Computed values

Ba5BiP2 [I4/mcm] | r2SCAN+rVV10 | ρ × λ (worst axis) 608 ×10⁻¹⁶ Ω m² | spin polarization P of the electric current 87 %
ordered Zr0.75Ti0.25Ru [Pmmm, #47] | DFT (r2SCAN) | ρ × λ (worst axis) 18.4 ×10⁻¹⁶ Ω m²
NiPt6Sn [P4/mmm, #123] | DFT (r2SCAN) | ρ × λ (worst axis) 15.0 ×10⁻¹⁶ Ω m²
Ba2PtSi3 [Fmmm, #69] | DFT (r2SCAN) | ρ × λ (worst axis) 69.9 ×10⁻¹⁶ Ω m²
V6Mo [R-3, #148] | DFT (r2SCAN) | ρ × λ (worst axis) 6.06 ×10⁻¹⁶ Ω m²
La3Ni3Al [Cmcm, #63] | DFT (r2SCAN) | ρ × λ (worst axis) 22.9 ×10⁻¹⁶ Ω m²
MoCrC [P2_1/c, #14] | DFT (r2SCAN) | ρ × λ (worst axis) 27.3 ×10⁻¹⁶ Ω m²
Co2PtSi4 [R-3m, #166] | DFT (r2SCAN) | ρ × λ (worst axis) 18.6 ×10⁻¹⁶ Ω m²
CrZnAl2 [P4/mmm, #123] | DFT (r2SCAN) | ρ × λ (worst axis) 11.5 ×10⁻¹⁶ Ω m² | spin polarization P of the electric current 3 %
Ba2Mg3Ga [R-3m, #166] | DFT (r2SCAN) | ρ × λ (worst axis) 21.2 ×10⁻¹⁶ Ω m²
LaRhCu4 [Cmmm, #65] | DFT (r2SCAN) | ρ × λ (worst axis) 29.6 ×10⁻¹⁶ Ω m²
LaZn2Ge2 [I4/mmm, #139] | DFT (r2SCAN) | ρ × λ (worst axis) 50.4 ×10⁻¹⁶ Ω m²
V5Fe4P4 [I4/m, #87] | DFT (r2SCAN) | ρ × λ (worst axis) 25.1 ×10⁻¹⁶ Ω m² | spin polarization P of the electric current -58 %
Mg2Ni3Zn [P6_3/mmc, #194] | DFT (r2SCAN) | ρ × λ (worst axis) 13.4 ×10⁻¹⁶ Ω m²
Ta3Ru [Immm] | DFT (r2SCAN) | ρ × λ (worst axis) 15.0 ×10⁻¹⁶ Ω m²
NbV6Mo2 [C2/m, #12] | DFT (r2SCAN) | ρ × λ (worst axis) 10.6 ×10⁻¹⁶ Ω m² | spin polarization P of the electric current 10 %